Simulation summary

α-cristobalite SiO2 cut along the (101) plane and hydroxylated to 4.9 Q³ Si–OH groups per nm², etch step (*CH2)SiF(CH3)2 + HF(g) → *CH3 + SiF2(CH3)2(g) (HF breaking the last Si-C back bond), in-plane cell area of 1.63 nm²
functional: transition-state theory on RPBE//r²SCAN+rVV10
remark: r2SCAN+rVV10 missed its lab check on barriers
base-10 logarithm of the reaction rate in s⁻¹ per unoccupied site, starting from the gaseous reactant at 1 Torr and 25 °C: -21.9
base-10 logarithm of the reaction rate in s⁻¹ per unoccupied site, starting from the gaseous reactant at 1 Torr and 250 °C: -11.3
base-10 logarithm of the reaction rate in s⁻¹ per unoccupied site, starting from the gaseous reactant at 1 Torr and 600 °C: -5.6

clean ZrN(100), etch step CF4(g) → CF3 (on 2 Zr) + F (on 1 Zr) (CF4 breaking its C-F bond), cell area 1.36 nm²
functional: transition-state theory on RPBE//r²SCAN+rVV10
remark: not checked against measurements; its electronic state is in doubt
log10 of the rate per vacant site in s⁻¹ for barrier crossing from the gas phase, 1 Torr and 25 °C: -11.1
log10 of the rate per vacant site in s⁻¹ for barrier crossing from the gas phase, 1 Torr and 250 °C: -4.9
log10 of the rate per vacant site in s⁻¹ for barrier crossing from the gas phase, 1 Torr and 600 °C: -1.3

chlorinated α-Al2O3(0001), with 5.1 terminal Cl and 5.1 bridging OH per nm², reaction O-H* + ZrCl4 → O-ZrCl3* + HCl (first ligand exchange), 1.37 nm² cell
functional: transition-state theory on r²SCAN+rVV10
remark: this method missed its lab check on barriers
base-10 logarithm of the forward reaction rate (s⁻¹ per vacant site) for the gaseous reactant at 1 Torr and 100 °C: -20.5
base-10 logarithm of the forward reaction rate (s⁻¹ per vacant site) for the gaseous reactant at 1 Torr and 200 °C: -16.1
base-10 logarithm of the forward reaction rate (s⁻¹ per vacant site) for the gaseous reactant at 1 Torr and 300 °C: -13.2
base-10 logarithm of the forward reaction rate (s⁻¹ per vacant site) for the gaseous reactant at 1 Torr and 400 °C: -11.1
log_10 k(100 °C) for barrier crossing by the adsorbed reactant (k in s⁻¹): -13.0
log_10 k(200 °C) for barrier crossing by the adsorbed reactant (k in s⁻¹): -7.7

bare Si(111)-(2×2) with adatoms and rest atoms, etch step SF6(g) → 2 F (each on 1 Si) + SF4 (near the surface, with no covalent bond to it), with the surface's Si-Si parted (SF6 breaking its S-F bond), cell area 1.54 nm²
functional: transition-state theory on rev-vdW-DF2//r²SCAN+rVV10
remark: not checked against measurements
log10 of the rate per vacant site in s⁻¹ for barrier crossing from the gas phase, 1 Torr and 250 °C: 4.4
log10 of the rate per vacant site in s⁻¹ for barrier crossing from the gas phase, 1 Torr and 600 °C: 4.4
base-10 logarithm of the forward rate constant in s⁻¹ at 25 °C, with the adsorbed state as the initial state: 11.6